First-principles data

Ca7Sn2Bi2 (R-3m) | r²SCAN | modulus of rigidity: 18 GPa | E: 45 GPa
LiZnCr(PO4)2 (P3) | r2SCAN+U | ΔE vs. competing phases: 40 meV atom⁻¹
stannic selenide (SnSe2) (P-3m1), (0001) surface | r²SCAN | E_surf: 0.03 J m⁻²
Ag2MnO3 (P4_12_12) | r2SCAN+U | density: 6.84 g cm⁻³ | ΔE vs. competing phases: 146 meV atom⁻¹
MgAu2Ga (P6_3/mmc) | r²SCAN | net magnetization: 0.00 μB per atom
Ni4Al3Ge (Im-3m) | r²SCAN | modulus of rigidity: 71 GPa | E: 188 GPa
YGaTe2 (R-3m) | r2SCAN+rVV10 | net magnetization: 0.00 μB per atom
SnGeO4 (P2/c), temperature: 300, bands: hse06, carriers: electrons, doping: 19 | strained cells' stresses (r2SCAN) | AMSET input longitudinal modulus: 378 GPa
Rh5Si3 (Pbam) | GGA-PBEsol | net magnetization: 0.00 μB per atom
magnesium telluride (MgTe) (P6_3/mmc), (10-11) surface | r2SCAN+rVV10 | E_surf: 0.60 J m⁻²
CuAu3Ga2Al2Te8 (P-4) | AMSET without the carriers' screening of phonons (r2SCAN's bands fitted to HSE06's, with spin-orbit coupling) | POP share of the total hole scattering rate at 600 K (pure crystal): 96 % | thermoelectric power factor (PF) anisotropy ratio, best/worst axis, with hole doping optimized for the best axis (AMSET, T = 600 K): 1.2 | maximum p-type power factor along the best axis at 600 K from AMSET: 17.6 μW/(cm K²) | AMSET electrical conductivity at 600 K for a hole concentration of 10¹⁹ cm⁻³: 70 S/cm | hole drift mobility μ computed using AMSET at a carrier density of 10¹⁹ cm⁻³ and 600 K: 44 cm²/Vs
CuHgTeBr (Pmma) | r2SCAN with independent particles and HSE06's gap, at long wavelengths | independent-particle birefringence Δn in the long-wavelength limit: 0.352 | zero-frequency IPA refractive index n(0): 2.60
AlTa7N8 (Fm-3m) | r²SCAN | width of the spectral range with hyperbolic behavior: 0.00 eV | chroma C*: 6 | L* colour parameter: 92 | a* value: 0.00 | b* value: 6 | ωp,mid/ωp,max (principal values): 1
ReTcAlB2 (Cmcm) | r²SCAN | volume per atom: 10.5 A^3/atom
Sn2SbTe (R-3m) | r²SCAN | width of the spectral range with hyperbolic behavior: 0.00 eV | chroma C*: 4 | L* colour parameter: 88 | a* value: -1 | b* value: -4 | smallest principal plasma frequency ħω_p: 6.23 eV
CrNiAl2 (P4/mmm) | r²SCAN | maximum atomic magnetic moment μ_max: 3.19 Bohr magnetons | volume magnetization μ0M: 0.00 T | modulus of the electron spin polarization P(EF): 0.00 % | lowest energy among non-FM spin configurations, referenced to FM: -242 meV per magnetic atom
Hg2MoO4 (P2/c) | r2SCAN with independent particles and HSE06's gap, where absorption reaches 1 per μm (remark: by direct transitions alone, 0.35 eV above the indirect gap) | photon energy at which the absorption coefficient reaches 1 μm⁻¹: 4.02 eV
Na4UO5 (I4/m) | HSE | calculated energy gap: 4.09 eV
ZnSb2Se (R3m) | HSEsol | net magnetization: 0.00 μB per atom
10H-carborundum(11-20) (P3m1) | r²SCAN | E_surf: 3.07 J m⁻² [lab value: SiC (phase not stated): mean surface energy = 2.8 J/m² (ceramic)]
Rh2Zr2O7 (Fd-3m) | DD-r2SCANH with spin-orbit coupling | bandgap difference (lowest direct − fundamental, DD-r2SCANH): 0.26 eV
Pb5MnTi4O15 (P4) | r²SCAN (remark: the magnetic order is undecided) | maximum atomic magnetic moment μ_max: 2.31 Bohr magnetons | volume magnetization μ0M: 0.11 T | lowest energy among non-FM spin configurations, referenced to FM: 0.0 meV per magnetic atom
MgCdGeO4 (P4122) | HSE | volume per atom: 11.4 A^3/atom
chrisstanleyite Ag2Pd3Se4 | HSE | calculated energy gap: 0.18 eV